{"formula": "near-interface O dangling-bond defect (O bonded to two Hf) with additional H in a-HfO2/monolayer WSe2", "case": "a-HfO2 side of interface 1, d = 1.1 Å", "xc": "HSE06+D3(BJ)", "remark": "one site in one model; a lower structure may be missing; not checked against measurements", "binding energy (positive if bound) relative to interstitial H 5.3 Å into the amorphous HfO2 (Fermi level at the VBM of monolayer WSe2) [eV]": 0.94, "binding energy (positive if bound) relative to interstitial H 5.3 Å into the amorphous HfO2 (Fermi level at mid-gap of monolayer WSe2) [eV]": 0.94, "binding energy (positive if bound) relative to interstitial H 5.3 Å into the amorphous HfO2 (Fermi level at the CBM of monolayer WSe2) [eV]": 0.47}